{"compound": "GaF3(01-12) at its fivefold site", "system": "reaction Ga(py)* + 3 F* → Ga vacancy + GaF3(py)(g) (py = pyridine) at a top Ga atom (originally bonded to 5 F), 2.01 nm² cell", "method": "r2SCAN+rVV10", "remark": "not checked against measurements", "E_des of the etch product [eV]": 5.19}